Calculated properties

With optB88-vdW on rev-vdW-DF2 geometries, we obtain for an ordered monolayer of the carboxylic acid C12H24O3 (R-COOH → RCOO* + ½ H2, R = 11-hydroxyundecyl) on bare Al(111) (3.63 molecules per nm², 1 per cell) (remark: not checked against measurements; a thicker slab binds a little more weakly) a reaction energy per molecule (from the uncoated surface and the gas, negative if favourable) of -3.21 eV.
Calculations on an ordered monolayer of the amine C6H7N (R-NH2 → RNH2*, R = phenyl) on bare Ir(111) substrate (3.93 × 10¹⁴ molecules/cm², 2 per cell) with optB88-vdW on rev-vdW-DF2 geometries (remark: not checked against measurements; a thicker slab probably binds a little more strongly) yield a reaction energy per molecule (from the uncoated surface and the gas, negative if favourable) of -1.36 eV.
With BEEF-vdW on rev-vdW-DF2 geometries, we obtain for an ordered monolayer of the alcohol C4H10O (R-OH → RO* + H*, R = butyl, H* on a surface anion) on bare AlN(10-10) (3.24 molecules per nm², 1 per cell) (remark: not checked against measurements) a reaction energy per molecule (from the uncoated surface and the gas, negative if favourable) of -3.31 eV.
Calculations on an ordered monolayer of the amine C10H6F17N (R-NH2 → RNH2*, R = 1H,1H,2H,2H-perfluorodecyl) on bare Ta(110) substrate (2.61 × 10¹⁴ molecules/cm², 1 per cell) with r2SCAN+rVV10 on rev-vdW-DF2 geometries (remark: not checked against measurements) yield a reaction energy per molecule (from the uncoated surface and the gas, negative if favourable) of -2.03 eV and a work function of the uncoated surface of 5.02 eV.
With r2SCAN+rVV10 on rev-vdW-DF2 geometries, we obtain for an ordered monolayer of the phosphonic acid C18H39O3P (R-PO(OH)2 → RPO3H* + H*, R = octadecyl, H* on a surface anion) on uncovered (110) surface of TiO2 with the rutile structure (2.61 × 10¹⁴ molecules/cm², 1 per cell) (remark: not checked against measurements; sensitive to the slab's thickness) a reaction energy per molecule (from the uncoated surface and the gas, negative if favourable) of -4.28 eV.
Calculations on an ordered monolayer of the phosphonic acid C2H7O3P (R-PO(OH)2 → RPO3H* + H*, R = ethyl, H* on a surface anion) on pristine GaN(10-10) (4.06 × 10¹⁴ molecules/cm², 2 per cell) with r2SCAN+rVV10 on rev-vdW-DF2 geometries (remark: not checked against measurements; protons moved, so the layer isn't quite the equation's product) yield a reaction energy per molecule (from the uncoated surface and the gas, negative if favourable) of -4.77 eV.
With r2SCAN+rVV10 on rev-vdW-DF2 geometries, we obtain for an ordered monolayer of the aminosilane C16H37NSi (O-H* + R-SiMe2(NMe2) → O-SiMe2R* + HNMe2, R = dodecyl) on hydroxylated wurtzite ZnO(0001), with 5.6 bridging OH per nm² (2.22 × 10¹⁴ molecules/cm², 2 per cell) (remark: not checked against measurements; the polar slab has an unscreened field) a reaction energy per molecule (from the uncoated surface and the gas, negative if favourable) of -1.74 eV.
With optB88-vdW on rev-vdW-DF2 geometries, we obtain for an ordered monolayer of the phosphonic acid C4H11O3P (R-PO(OH)2 → RPO3* + H2, R = butyl) on bare Au(111) substrate (3.92 × 10¹⁴ molecules/cm², 2 per cell) (remark: not checked against measurements; without the herringbone reconstruction) a reaction energy per molecule (from the uncoated surface and the gas, negative if favourable) of 0.76 eV.